At the vdW-DF2 level, Al(NMe2)3 adsorbed on bare Cu(111) (coverage 0.67 per nm², intact) shows a min. d(N–Cu), adsorbate N to surface Cu of 2.24 Å.